A C atom (in C2H6N; bonded to 3 H and N; one of 2 alike) of the adsorbed product of the step ZrCp(NMe2)3 → Zr(C5H5)(NMe2)2* + NMe2* on unpassivated germanium (100) in the p(2×2) tilted-dimer structure (coverage 0.78 per nm²) was studied in r2SCAN+rVV10 (remark: the product may have lower forms), where its shortest C–H bond length equals 1.09 Å, its C-H bond length (max) equals 1.11 Å, its bond length d(C-N) equals 1.45 Å and its height z (z = 0 at the top heavy atom of the adsorbate-free surface) equals 1.3 Å.
Within r2SCAN+rVV10, a C atom (bonded to 3 H and C; one of 6 alike) of intact adsorbed In(acac)3 on (0001)-oriented α-Al$_{2}$O$_{3}$ with its surface hydroxylated to 15.3 bridging OH per nm² (coverage 0.73 per nm²) is found to have a shortest C–H bond length of 1.09 Å, a C-H bond length (max) of 1.10 Å, a length of the C–C bond of 1.50 Å and a height z (z = 0 at the top heavy atom of the adsorbate-free surface) of 3.3 Å.
A C atom (in a molecule with no bond to the surface; bonded to 3 H and C) of intact adsorbed Pt(MeCp)Me3 on clean NiAl(110) surface (coverage 1.08 per nm²) was studied in r2SCAN+rVV10, where its shortest C–H bond length equals 1.09 Å, its C-H bond length (max) equals 1.10 Å, its length of the C–C bond equals 1.49 Å and its height z (z = 0 at the top heavy atom of the adsorbate-free surface) equals 3.5 Å.
A C atom (in C2H6Al; bonded to 3 H and Al; one of 2 alike) of the adsorbed product of the step O-H* + AlMe3 → O-AlMe2* + CH4 on GaN(0001) surface with 3/4 of the topmost Ga atoms terminated by OH and the remaining 1/4 by H$_{2}$O (coverage 0.95 per nm²) was studied in r2SCAN+rVV10 (remark: the slab has an unscreened polarization field; the surface is metastable, as it has a lower form; the product may have lower forms), where its shortest C–H bond length equals 1.09 Å, its C-H bond length (max) equals 1.10 Å, its bond length d(C-Al) equals 1.96 Å and its height z (z = 0 at the top heavy atom of the adsorbate-free surface) equals 2.5 Å.
Within r2SCAN+rVV10, a C atom (bonded to 2 H, N and C; C-N 1.45 Å, C-C 1.53 Å) of intact adsorbed Hf(NEtMe)4 on clean TiN(100) surface (coverage 0.56 per nm²) is found to have a shortest C–H bond length of 1.09 Å, a C-H bond length (max) of 1.11 Å and a height z (z = 0 at the top heavy atom of the adsorbate-free surface) of 5.4 Å.
Within r2SCAN+rVV10, a C atom (in C2H5Ga; bonded to 2 H, C and Ga) of the adsorbed product of the step O-H* + O-GaEt2* → (O)2GaEt* + C2H6 (earlier: GaEt3 binds at O-H and loses Et as C2H6) on (010)-oriented β-Ga$_{2}$O$_{3}$ with a hydroxylated surface (terminal OH: 5.8 × 10¹⁴ cm⁻², bridging OH: 5.8 × 10¹⁴ cm⁻²) (coverage 0.73 per nm²) (remark: the product may have lower forms) is found to have a shortest C–H bond length of 1.09 Å, a C-H bond length (max) of 1.10 Å, a length of the C–C bond of 1.53 Å, a bond length d(C-Ga) of 1.96 Å and a height z (z = 0 at the top heavy atom of the adsorbate-free surface) of 1.7 Å.
A C atom (bonded to 3 H and Al; one of 2 alike) of intact adsorbed AlMe2(OiPr) on uncovered (111) face of aluminum (coverage 0.91 per nm²) was studied in r2SCAN+rVV10, where its shortest C–H bond length equals 1.09 Å, its C-H bond length (max) equals 1.10 Å, its bond length d(C-Al) equals 1.97 Å and its height z (z = 0 at the top heavy atom of the adsorbate-free surface) equals 3.5 Å.
Within r2SCAN+rVV10, a C atom (in C2H5Zn; bonded to 3 H and C) of the adsorbed product of the step ZnEt2 → ZnEt* + Et* on uncovered (111) face of silver (coverage 0.87 per nm²) (remark: the product may have lower forms) is found to have a shortest C–H bond length of 1.09 Å, a C-H bond length (max) of 1.10 Å, a length of the C–C bond of 1.53 Å and a height z (z = 0 at the top heavy atom of the adsorbate-free surface) of 4.0 Å.
A C atom (in C4H12NSi; bonded to 3 H and Si, and to Ta of the surface) of reacted SiMe2(NMe2)2 (split into C4H12NSi (on Ta) and C2H6N (on Ta)) on bare θ-TaN(0001), ending in Ta (coverage 1.12 per nm²) was studied in r2SCAN+rVV10 (remark: the surface is metastable, as it has a lower form; other products may be lower), where its shortest C–H bond length equals 1.09 Å, its C-H bond length (max) equals 1.13 Å, its bond length d(C-Si) equals 1.92 Å, its interatomic distance of the C-Ta bond (adsorbate to substrate) equals 2.62 Å and its height z (z = 0 at the top heavy atom of the adsorbate-free surface) equals 2.7 Å.
A C atom (in C16H41HfN4, which has no bond to the surface; bonded to 2 H, N and C; C-N 1.50 Å, C-C 1.52 Å; one of 3 alike) of reacted Hf(NEt2)4 (turned into C16H41HfN4 (with H from the slab, with no bond to the surface)) on Ru(0001), with a full layer of H in fcc hollows (coverage 0.63 per nm²) was studied in r2SCAN+rVV10 (remark: other products may be lower), where its shortest C–H bond length equals 1.09 Å, its C-H bond length (max) equals 1.10 Å and its height z (z = 0 at the top heavy atom of the adsorbate-free surface) equals 4.0 Å.
A C atom (bonded to 3 H and N; C-N 1.45 Å; one of 4 alike) of intact adsorbed Sn(NMe2)4 on bare TiSi$_{2}$ (001) substrate (C54 phase) (coverage 0.64 per nm²) was studied in r2SCAN+rVV10 (remark: the thin slab distorts; the surface is metastable, as it has a lower form; partly dissociated, with a bond stretched by over 18%; at best metastable, as a reacted form is lower), where its shortest C–H bond length equals 1.09 Å, its C-H bond length (max) equals 1.10 Å and its height z (z = 0 at the top heavy atom of the adsorbate-free surface) equals 5.0 Å.
A C atom (bonded to 3 H and N; one of 4 alike) of intact adsorbed Mo(NtBu)2(NMe2)2 on uncovered (110) face of molybdenum (coverage 0.65 per nm²) was studied in r2SCAN+rVV10 (remark: at best metastable, as a reacted form is lower), where its shortest C–H bond length equals 1.10 Å, its C-H bond length (max) equals 1.11 Å, its bond length d(C-N) equals 1.46 Å and its height z (z = 0 at the top heavy atom of the adsorbate-free surface) equals 2.6 Å.
Within r2SCAN+rVV10, a C atom (bonded to 3 H and C; one of 2 alike) of intact adsorbed 3-hexyne on uncovered (111) face of copper (coverage 0.67 per nm²) is found to have a shortest C–H bond length of 1.09 Å, a C-H bond length (max) of 1.10 Å, a length of the C–C bond of 1.53 Å and a height z (z = 0 at the top heavy atom of the adsorbate-free surface) of 3.3 Å.
A C atom (in C9H24HfN3; bonded to 2 H, N and C; one of 3 alike) of the adsorbed product of the step O-H* + Hf(NEtMe)4 → O-Hf(NEtMe)3* + HNEtMe on hydroxylated (-111) surface of monoclinic ZrO$_{2}$ (2.3 terminal OH/nm², 2.3 bridging OH/nm², 2.3 H$_{2}$O/nm²) (coverage 0.75 per nm²) was studied in r2SCAN+rVV10 (remark: the product may have lower forms), where its shortest C–H bond length equals 1.09 Å, its C-H bond length (max) equals 1.10 Å, its bond length d(C-N) equals 1.46 Å, its length of the C–C bond equals 1.53 Å and its height z (z = 0 at the top heavy atom of the adsorbate-free surface) equals 2.8 Å.
Within r2SCAN+rVV10, a C atom (in a molecule with no bond to the surface; bonded to 3 H and C; one of 3 alike) of intact adsorbed GaEt3 on pristine CoSi$_{2}$(111) terminated by a complete Si–Co–Si triple layer (coverage 0.91 per nm²) (remark: at best metastable, as a reacted form is lower) is found to have a shortest C–H bond length of 1.09 Å, a C-H bond length (max) of 1.10 Å, a length of the C–C bond of 1.52 Å and a height z (z = 0 at the top heavy atom of the adsorbate-free surface) of 3.4 Å.
Within r2SCAN+rVV10, a C atom (bonded to 3 H and Si, and to Hf of the surface) of intact adsorbed SiMe4 on bare monoclinic HfO2(001) (coverage 0.95 per nm²) (remark: the surface is metastable, as it has a lower form) is found to have a shortest C–H bond length of 1.09 Å, a C-H bond length (max) of 1.10 Å, a bond length d(C-Si) of 1.90 Å, an interatomic distance of the C-Hf bond (adsorbate to substrate) of 2.75 Å and a height z (z = 0 at the top heavy atom of the adsorbate-free surface) of 1.5 Å.